h-boron nitride, pair made of carbon substituting for nitrogen and beryllium substituting for boron (CN–BeB), q = 0, S = 1, approximately C2v symmetry, experimental lattice by r²SCAN on HSE06 geometries (remark: the ground state is unsure) → total spin population on the B atoms 0.13 electrons, total spin population on the Be atoms 0.17 electrons, total spin population on the C atoms 1.23 electrons, total spin population on the N atoms 0.47 electrons